First-principles data

PET-OMat-S (machine-learned potential) run on TiMoAlC (P-3m1), (0001) in-plane biaxial strain of +2% finished: lowest optical phonon at the zone centre (negative if imaginary) = 87.83 cm⁻¹
DFT-PBEsol run on MgPbS2 (Pmmn), -1% uniaxial strain along [100] finished: lowest optical phonon at the zone centre (negative if imaginary) = -78.88 cm⁻¹, mean electronic relative permittivity = 9.620, long-wavelength refractive index (mean over directions) = 3.102
PET-MAD-S 1.6 (machine-learned potential) run on Hf5CN4 (R-3m) finished: lowest optical phonon at the zone centre (negative if imaginary) = 75.07 cm⁻¹
MACE-MPA-0+D3(BJ) (machine-learned potential) run on 1T-tin(IV) selenide (P-3m1), -0.75% [0001] uniaxial strain finished: lowest optical phonon at the zone centre (negative if imaginary) = 117.8 cm⁻¹
DFT-PBE run on lithia (Pn-3m) (remark: doubtful) finished: lowest optical phonon at the zone centre (negative if imaginary) = -41.52 cm⁻¹
DFT-PBE run on BiSbSTe2, 2D sheet finished: lowest optical phonon at the zone centre (negative if imaginary) = 40.50 cm⁻¹
MACE-MPA-0 (machine-learned potential) run on MoAg (Cmmm) finished: lowest optical phonon at the zone centre (negative if imaginary) = 81.51 cm⁻¹
DFT-PBE run on strontium dicarbide-I finished: lowest optical phonon at the zone centre (negative if imaginary) = 179.6 cm⁻¹
PET-OMat-S (machine-learned potential) run on ordered MnS0.5Te0.5 (P3m1) (remark: not the ground state) finished: lowest optical phonon at the zone centre (negative if imaginary) = 41.12 cm⁻¹
PET-MAD-S 1.6 (machine-learned potential) run on Mo2ZrN3 (P-6m2) finished: lowest optical phonon at the zone centre (negative if imaginary) = 72.81 cm⁻¹
MACE-MPA-0 (machine-learned potential) run on HfWCN (R3m) finished: lowest optical phonon at the zone centre (negative if imaginary) = 53.50 cm⁻¹
DFT-PBEsol run on Cu3In (Pm-3m) finished: lowest optical phonon at the zone centre (negative if imaginary) = 113.5 cm⁻¹
PET-MAD-S 1.6 (machine-learned potential) run on Si5C3 (P-43m), on the lattice of Ge5C3 finished: lowest optical phonon at the zone centre (negative if imaginary) = 266.7 cm⁻¹
DFT (LDA) run on MoS2, sheet, -1.6% uniaxial strain in its plane, at right angles to a shortest lattice vector finished: lowest optical phonon at the zone centre (negative if imaginary) = 288.5 cm⁻¹
MACE-MPA-0 (machine-learned potential) run on WGeSn (C2/m) finished: lowest optical phonon at the zone centre (negative if imaginary) = 83.80 cm⁻¹
rev-vdW-DF2 run on carborundum (P63/mmc) finished: lowest optical phonon at the zone centre (negative if imaginary) = 33.68 cm⁻¹